Simulation summary

When InWO4 (space group Cmmm, #65) is calculated with r²SCAN+U, the Pugh's ratio B/G is 2.34, the longitudinal elastic wave velocity (vl) is 6.38 km s⁻¹, the transverse speed of sound is 3.33 km s⁻¹, the average sound speed v_avg is 3.72 km s⁻¹, the ΘD is 483 K and the κL,min is 1.4 W m-1 K-1.
We ran r2SCAN meta-GGA on CoIrGa2 (space group P4/mmm, #123) (remark: metallic, and in good metals electrons carry most of the heat) and found that its Pugh's ratio B/G is 2.43, its longitudinal elastic wave velocity (vl) is 5.08 km s⁻¹, its transverse speed of sound is 2.62 km s⁻¹, its average sound speed v_avg is 2.94 km s⁻¹, its ΘD is 374 K and its κL,min is 1.1 W m-1 K-1.
We ran r2SCAN meta-GGA on CuFe2S4 (space group R3m, #160) and found that its Pugh's ratio B/G is 2.01, its longitudinal elastic wave velocity (vl) is 6.20 km s⁻¹, its transverse speed of sound is 3.39 km s⁻¹, its average sound speed v_avg is 3.78 km s⁻¹, its ΘD is 451 K and its κL,min is 1.2 W m-1 K-1.
When PH4I (space group P4/nmm, #129) is calculated with r²SCAN+rVV10, the Pugh's ratio B/G is 1.77, the longitudinal elastic wave velocity (vl) is 3.17 km s⁻¹, the transverse speed of sound is 1.80 km s⁻¹, the average sound speed v_avg is 2.00 km s⁻¹, the ΘD is 241 K and the κL,min is 0.62 W m-1 K-1.